[r²SCAN+U] Ca2AgNi2(AsO4)3 (space group P21/c, no. 14): largest atomic magnetic moment = 1.73 Bohr magnetons, μ_0M_s = 0.00 T, energy by which FM order is favored over the best competing order = -4 meV per magnetic atom
[LDA] Th2AsI2 (space group R-3m, no. 166): heat of formation = -1.25 eV/atom
[r2SCAN] LuHg2 (space group P6/mmm): mass density = 14.00 g/cc, decomposition energy ΔEd (compound minus competing phases) = 15 meV atom⁻¹, Fermi-level density of states = 0.50 per eV per atom
[r2SCAN] YTi3B8 (space group P6/mmm, no. 191), spin-orbit: if heavy: line resistivity at 8 nm linewidth and 300 K (square cross-section, r2SCAN with any spin-orbit coupling correction) = 23.1 μΩ cm
[r²SCAN with the gap of HSE06, with independent particles] Ga22O5Se23 (space group Cm, no. 8), gap: HSE06, wavelength: 248, period: 100, width: 30, height: 150: n_film(248 nm) = 3.00, film extinction coefficient at 248 nm = 1.51
[r2SCAN] Mn2FeN3 (space group I4/mmm, no. 139), (001)-oriented surface: specific surface energy = 1.08 J/m^2
[HSE06] beryllium carbonate (BeCO3) (space group R-3c, no. 167): calculated Eg (direct) = 6.79 eV
[r²SCAN+rVV10] (C2H6)(CH4)(HCl)2(PClF2) (space group P1, no. 1), (1-10)-oriented surface (remark: perhaps lowered by a distortion): specific surface energy = 0.09 J/m^2
[r2SCAN] Sc6Fe16Ga7 (space group Fm-3m, no. 225): mass density = 6.38 g/cc, decomposition energy ΔEd (compound minus competing phases) = 98 meV atom⁻¹, cohesive energy (E_coh) = 4.30 eV/atom, Fermi-level density of states = 0.50 per eV per atom
[G0W0 from r²SCAN] Ca2Al3O6 (space group I-43m, no. 217), gap: G0W0: calculated G0W0 direct quasiparticle gap = 2.71 eV
[r2SCAN] Ga3OCl5 (space group P-1, no. 2): heat of formation = -1.37 eV/atom
[Boltzmann equation in r²SCAN+rVV10] Tl3ScSi2Te6 (space group P-31c, no. 163), temperature: 300: Tr(κL)/3 at 300 K from DFT (r2SCAN) and the Boltzmann transport equation = 0.46 W/mK, smallest eigenvalue of the κL tensor at 300 K (r2SCAN-BTE) = 0.37 W/mK, ratio of maximum to minimum directional lattice thermal conductivity at 300 K from the Boltzmann transport equation with the r2SCAN functional = 1.37, r2SCAN BTE mode-averaged phonon linewidth normalized by frequency at 300 K = 3.40 %, relative coherence contribution to the lattice thermal conductivity at 300 K (BTE, r2SCAN) = 21.00 %